ZrTa6B4C5 in R3m, No. 160 was studied in r2SCAN, where its crystal density equals 12.58 g cm⁻³, its decomposition energy (negative if stable) equals 20 meV/atom, its cohesive energy per atom equals 8.02 eV per atom and its total DOS at the Fermi energy equals 0.25 per eV per atom.
Within PBE, Zr5Sn3N in P63/mcm, No. 193 is found to have a crystal density of 7.61 g cm⁻³, a decomposition energy (negative if stable) of -17 meV/atom, a cohesive energy per atom of 5.94 eV per atom and a total DOS at the Fermi energy of 0.55 per eV per atom.
C15 GdCo2 was studied in r2SCAN, where its crystal density equals 9.75 g cm⁻³, its decomposition energy (negative if stable) equals 7 meV/atom, its cohesive energy per atom equals 4.57 eV per atom and its total DOS at the Fermi energy equals 1.01 per eV per atom. In experiments on GdCo2 (Fd-3m), the density is 9.7 g/cm³ (Laves phase).
Within r2SCAN, ZrMn4As2 in P42/mnm, No. 136 is found to have a crystal density of 7.28 g cm⁻³, a decomposition energy (negative if stable) of 87 meV/atom, a cohesive energy per atom of 3.93 eV per atom and a total DOS at the Fermi energy of 0.71 per eV per atom.
LaAlCrS4 in I4/mcm, No. 140 was studied in r2SCAN+rVV10, where its crystal density equals 3.55 g cm⁻³, its decomposition energy (negative if stable) equals 47 meV/atom and its cohesive energy per atom equals 5.03 eV per atom.
Sr2MnRuO6 in P4/mcc, No. 124 was studied in r2SCAN, where its crystal density equals 6.08 g cm⁻³, its decomposition energy (negative if stable) equals 23 meV/atom, its cohesive energy per atom equals 5.33 eV per atom and its total DOS at the Fermi energy equals 0.31 per eV per atom.
CaCuSbF in P4/nmm was studied in r2SCAN, where its crystal density equals 5.43 g cm⁻³, its decomposition energy (negative if stable) equals 48 meV/atom, its cohesive energy per atom equals 4.19 eV per atom and its total DOS at the Fermi energy equals 0.19 per eV per atom.
Within PBE, Li2MnF4 in R3m, No. 160 is found to have a crystal density of 3.03 g cm⁻³, a decomposition energy (negative if stable) of 40 meV/atom and a cohesive energy per atom of 4.33 eV per atom.